{"compound": "fluorite calcium fluoride", "system": "La substituting for Ca neighboring Na substituting for Ca", "method": "HSE", "remark": "shallow levels aren't counted", "maximum stable defect charge q [e]": 1}
{"compound": "Y0.5Bi1.5Ir2O7", "space_group": "Fd-3m", "system": "random alloy", "method": "r²SCAN", "mean nearest-neighbour Y–O distance [Å]": 2.39, "mean nearest-neighbour Bi–O distance [Å]": 2.45}
{"compound": "m-hafnia", "system": "Lu substituting for Hf neighboring Nb substituting for Hf", "method": "HSE", "pairing energy (Fermi level at the host's own trapped hole's level, positive if bound) [eV]": -0.01, "pairing energy (E_F at midgap, positive if bound) [eV]": 0.33, "pairing energy (E_F at the CBM, positive if bound) [eV]": -0.18, "pairing energy (neutral defects, positive if bound) [eV]": 3.59}
{"compound": "monoclinic digallium tritelluride (Ga2Te3)", "space_group": "#9", "system": "Zn substituting for Ga, Wyck. 4a, frac. coords. 0 0.09 0", "method": "HSE", "(0/-1) level relative to the valence band maximum [eV]": 0.03, "(0/-1) level's depth below the conduction band minimum [eV]": 1.32}
{"compound": "monoclinic SnCaBa2S4 (10-1) surface", "space_group": "#10", "system": "terminated by BaCaS2 over S, from the bulk band edges", "method": "r²SCAN+rVV10", "ionisation energy [eV]": 3.5}
{"compound": "YScO3", "space_group": "P63cm", "system": "O vacancy, site 6c at 0.36 0 0.44", "method": "r²SCAN with HSE06 band edges", "remark": "further charges may be stable", "zero-phonon energy for hole capture at a centre of charge +1 [eV]": 3.33, "relaxation energy for hole capture in charge state +1 [eV]": 1.06, "mean phonon energy E_ph for capture of a hole by the +1 charge state [meV]": 52, "lower-bound Huang-Rhys factor for capture of a hole by the defect with charge +1": 20.2, "classical activation barrier to radiationless hole capture at a centre of charge +1 [eV]": 1.22, "emission maximum assuming radiative hole capture by a center of charge +1 [eV]": 2.27}
{"compound": "monoclinic AlCoSi (001) surface", "space_group": "#11", "system": "terminated by Al over CoSi", "method": "r²SCAN", "mean of the two principal surface stresses (tension positive) [N/m]": 1.6}
{"compound": "triclinic VZn2BiO6", "space_group": "#2", "system": "Si substituting for vanadium", "method": "r²SCAN with HSE06 band edges", "remark": "further charges may be stable", "(0/-1) level relative to the valence band maximum [eV]": 0.93, "(0/-1) level's depth below the conduction band minimum [eV]": 3.11}
{"compound": "antifluorite magnesium germanide", "space_group": "#225", "system": "Li substituting for Mg, at the chemical potential limit most favorable to the defect", "method": "r²SCAN with HSE06 band edges", "defect formation energy at the valence band maximum (q = 0) [eV]": 0.29, "defect formation energy at the valence band maximum (q = -1) [eV]": 0.31}
{"compound": "NiUSe3", "space_group": "Pnma", "system": "(010) surface, ending in half a plane of Ni over Se", "method": "r²SCAN", "mean of the two principal surface stresses (tension positive) [N/m]": 1.5}
{"compound": "cubic ordered Mg0.75Hg0.25Te", "space_group": "#215", "system": "missing Mg atom", "method": "r²SCAN+rVV10 with HSE06 band edges", "remark": "further charges may be stable", "zero-phonon line for electron capture in charge state -1 [eV]": 0.91, "relaxation energy E_rel (electron capture, initial charge -1) [eV]": 0.53, "mean phonon energy of the q → q − 1 electron-capture transition with q = -1 [meV]": 17, "lower limit of the Huang-Rhys parameter for electron capture at q = -1": 31.0, "classical ΔE_b for nonradiative electron capture at charge -1 [eV]": 0.07}
{"compound": "α-quartz silicon dioxide", "system": "interstitial Li", "method": "HSE", "μ_spin(q = +1) [μB]": 0}
{"compound": "orthorhombic monoammine yttrium borohydride (Y(NH3)(BH4)3)", "space_group": "#36", "method": "r²SCAN+rVV10", "exfoliation energy normalised by in-plane area [meV Å⁻²]": 30.4, "energy per atom required to isolate a layer from the bulk [meV per atom]": 45, "interlayer binding energy without relaxation of the isolated layer [meV Å⁻²]": 39.0, "vacuum level shift ΔE_vac across the layer [eV]": 4.12}
{"compound": "Pt0.619Nb0.381Se2", "space_group": "P-3m1", "system": "random alloy", "method": "HSE", "calculated E_gap [eV]": 0.3}
{"compound": "Ba2Cu(BO3)2", "space_group": "C2/m", "system": "(31-1) surface, ending in O over B, from the bulk band edges", "method": "HSE", "ionisation energy [eV]": 6.2}
{"compound": "trigonal V2MgAg2BaO8", "space_group": "#147", "system": "N substituting for O, Wyckoff position 6g (0.09, 0.33, 0.68)", "method": "r²SCAN with HSE06 band edges", "N_unpaired (q = +3)": 0.00, "N_unpaired (q = +2)": 1, "N_unpaired (q = 0)": 1, "N_unpaired (q = -1)": 0.00}